Computed values

crystal & space group & case & method & remark & result \\
\hline
YScInN$_3$ & P3m1 & (10$\bar{1}$0) biaxial strain, ε = -0.75% & DFT (PBEsol) & without LO-TO splitting & highest phonon wavenumber at q = 0 (without LO–TO splitting) 594 cm-1 \\
Zr2CoIr3In2 & C222 & +3% biaxial strain in the (010) plane & HSEsol & - & average DOS within approximately ±0.2 eV of the Fermi level 0.214 states/eV per atom; spin polarisation near the Fermi level 55.17 %; highest spin magnetic moment among all atomic sites 1.758 μ_B; ΔE vs. the undeformed cell -102.0 meV per atom; mean in-plane stress σ$_∥$ (positive = tensile) 1.095 GPa \\
Ca3PBr3 & Pm-3m & -1.5% uniaxial strain along [001] & r²SCAN+D3(BJ) & - & computed minimum direct band gap 1.922 eV \\
Nb6PdAu & Pm-3 & - & DFT (r2SCAN) & - & bulk modulus 196 GPa \\
Ca2Sn3O8 & C2/m & - & mBEEF & - & E$_f$ -2.37 eV/atom \\
chalcopyrite ZnGeP$_2$ & - & (001) biaxial strain, ε = -1% & DFT (r2SCAN) & - & ΔE vs. the undeformed cell 1.789 meV per atom; mean in-plane stress σ$_∥$ (positive = tensile) -1.462 GPa \\
Ca$_2$PI & P$\bar{3}$m1 & - & PET-OMat-S (machine-learned potential) & - & E$_f$ -1.38 eV/atom \\
MgZrRh & P4/nmm & - & hybrid DFT (HSE06) & - & average DOS within approximately ±0.2 eV of the Fermi level 0.419 states/eV per atom \\
BaSrTa$_2$N$_2$S$_4$ & I4mm & - & SevenNet-0 (machine-learned potential) & - & E$_f$ -1.30 eV/atom \\
Fr3OBr & P63/mmc & - & DFT (PBEsol) & - & average high-frequency dielectric constant 3.831; direction-averaged n(0) 1.957 \\
Zr$_2$NiPb & P2$_1$/m & at the lattice parameters of Zr$_2$NiGe & DFT (r2SCAN) & - & lowest zone-center optical phonon frequency (negative if imaginary) 64.65 cm-1 \\
RbAgAsCl$_6$ & C2 & - & hybrid DFT (HSE06) & - & atomic volume 32.4 Å3/atom \\